First-principles data

Task: estimate the HSE06-D3(BJ)//r²SCAN+rVV10 result for the reaction O-[C3H9Si]* + RuCpEt(CO)2 → O-Ru(C5H5)(CO)2* + [C3H9Si]Et (RuCpEt(CO)2 = dicarbonyl(cyclopentadienyl)(ethyl)ruthenium) at a full inhibitor layer of (dimethylamino)trimethylsilane (bound by SiMe3(NMe2) + H* → SiC3H9* + C2H7N; 0.7 per nm²) on methylated amorphous SiO2 (a model of SiOCH), with 2.8 Si-CH3 and 1.4 OH per nm² (1.45 nm² cell) (remark: not checked against measurements; a higher saddle may lie on the way; a spectator ligand has slipped on or left its metal; one patch of a glass that a learned potential made; the slab may have a lower form).
Answer: E_TS − E(separated reactants) 3.09 eV and barrier height measured from the adsorbed state 3.80 eV